Simulation summary

According to transition-state theory on HSE06-D3(BJ)//r²SCAN+rVV10, tricarbonyl(2,3-dimethylbutadiene)ruthenium adsorbed on hydroxylated wurtzite ZnO(0001), with 5.6 bridging OH per nm² (1.08 nm² cell) (remark: not checked against measurements; a lower, reacted state exists; the polar slab has an unscreened field) has an Arrhenius desorption activation energy of the intact molecule at 250 °C of 0.76 eV, a log10 of the molecular desorption rate constant in s⁻¹ at 150 °C of 8.8, a log10 of the molecular desorption rate constant in s⁻¹ at 250 °C of 10.6, a log10 of the molecular desorption rate constant in s⁻¹ at 350 °C of 11.8 and a log10 of the molecular desorption rate constant in s⁻¹ at 450 °C of 12.6.
According to transition-state theory on ωB97M-V//r²SCAN+rVV10, bis(N,N'-diisopropylacetamidinato)manganese adsorbed on a full inhibitor layer of (dimethylamino)trimethylsilane (bound by SiMe3(NMe2) + H* → SiC3H9* + C2H7N; 2.8 per nm²), less one molecule per cell, on amorphous SiO₂ surface with an OH density of 4.1 nm⁻² (in-plane cell area 1.45 nm²) (remark: not checked against measurements; crowded by its periodic images; one patch of a glass that a learned potential made; the slab has a lower form; with estimated vibrations) has an Arrhenius desorption activation energy of the intact molecule at 250 °C of 0.93 eV, a log10 of the molecular desorption rate constant in s⁻¹ at 150 °C of 8.9, a log10 of the molecular desorption rate constant in s⁻¹ at 250 °C of 11.0 and a log10 of the molecular desorption rate constant in s⁻¹ at 350 °C of 12.4.
At the transition-state theory on r²SCAN+rVV10 level, MoO2Cl2 adsorbed on a full inhibitor layer of butanethiol (bound by BuSH + OH* → C4H9S* + H2O; 3.8 per nm²), less one molecule per cell, on (1̄11) facet of monoclinic HfO₂ bearing 2.3 terminal and 2.3 bridging hydroxyl (OH) groups per square nanometer (in-plane cell area 1.31 nm²) (remark: not checked against measurements; with estimated vibrations) shows an Arrhenius desorption activation energy of the intact molecule at 400 °C of 1.82 eV, a log10 of the desorption prefactor of the molecularly adsorbed species in s⁻¹ at 400 °C of 17.1, a log10 of the molecular desorption rate constant in s⁻¹ at 250 °C of -0.5, a log10 of the molecular desorption rate constant in s⁻¹ at 400 °C of 3.4 and a log10 of the molecular desorption rate constant in s⁻¹ at 550 °C of 5.9.
According to transition-state theory on HSE06-D3(BJ)//r²SCAN+rVV10, tetrakis(dimethylamido)molybdenum adsorbed on OH-terminated a-WO₃ (4.1 OH/nm²) as a model for tungsten native oxide (in-plane cell area 1.46 nm²) (remark: not checked against measurements; one patch of a glass that a learned potential made) has an Arrhenius desorption activation energy of the intact molecule at 250 °C of 1.10 eV, a log10 of the molecular desorption rate constant in s⁻¹ at 150 °C of 8.1, a log10 of the molecular desorption rate constant in s⁻¹ at 250 °C of 10.6 and a log10 of the molecular desorption rate constant in s⁻¹ at 350 °C of 12.3.
According to transition-state theory on optB88-vdW//r²SCAN+rVV10, MoCl5 adsorbed on a full inhibitor layer of (dimethylamino)trimethylsilane (bound by SiMe3(NMe2) → SiC3H9* + C2H6N*; 1.1 per nm²), less one molecule per cell, on Ru(0001)-(2×2)-O (0.25 ML, hcp sites) (in-plane cell area 1.76 nm²) (remark: not checked against measurements; with estimated vibrations) has an Arrhenius desorption activation energy of the intact molecule at 400 °C of 3.88 eV, a log10 of the molecular desorption rate constant in s⁻¹ at 250 °C of -18.7, a log10 of the molecular desorption rate constant in s⁻¹ at 400 °C of -10.3 and a log10 of the molecular desorption rate constant in s⁻¹ at 550 °C of -5.0.
At the transition-state theory on HSE06-D3(BJ)//r²SCAN+rVV10 level, H2 adsorbed on hydroxylated monoclinic ZrO2(-111), with 4.5 bridging OH per nm², carrying the product of O-H* + Mo(MeCp)(CO)2(NO) → O-Mo(CO)2(NO)* + MeCpH (in-plane cell area 1.33 nm²) (remark: not checked against measurements; the reference surface relaxed to a lower form) shows an Arrhenius desorption activation energy of the intact molecule at 250 °C of 0.01 eV, a log10 of the molecular desorption rate constant in s⁻¹ at 150 °C of 11.9, a log10 of the molecular desorption rate constant in s⁻¹ at 250 °C of 12.0, a log10 of the molecular desorption rate constant in s⁻¹ at 350 °C of 12.0 and a log10 of the molecular desorption rate constant in s⁻¹ at 450 °C of 11.9.
At the transition-state theory on rev-vdW-DF2//r²SCAN+rVV10 level, bis(ethylcyclopentadienyl)ruthenium adsorbed on a full inhibitor layer of butyl(dimethylamino)dimethylsilane (bound by SiMe2(nBu)(NMe2) → SiC8H20N* + ½ H2; 1.3 per nm²) on bare Cu(111) (1.48 nm² cell) (remark: not checked against measurements; with estimated vibrations) shows an Arrhenius desorption activation energy of the intact molecule at 250 °C of 0.66 eV, a log10 of the molecular desorption rate constant in s⁻¹ at 150 °C of 10.4, a log10 of the molecular desorption rate constant in s⁻¹ at 250 °C of 11.9 and a log10 of the molecular desorption rate constant in s⁻¹ at 350 °C of 12.9.
At the transition-state theory on rev-vdW-DF2//r²SCAN+rVV10 level, tris(cyclopentadienyl)lanthanum adsorbed on a full inhibitor layer of aniline (bound by aniline → C6H6N* + ½ H2; 2.7 per nm²), less one molecule per cell, on bare W(110) slab (in-plane cell area 1.48 nm²) (remark: not checked against measurements; with estimated vibrations) shows an Arrhenius desorption activation energy of the intact molecule at 250 °C of 1.82 eV, a log10 of the molecular desorption rate constant in s⁻¹ at 150 °C of -2.2, a log10 of the molecular desorption rate constant in s⁻¹ at 250 °C of 2.0 and a log10 of the molecular desorption rate constant in s⁻¹ at 350 °C of 4.8.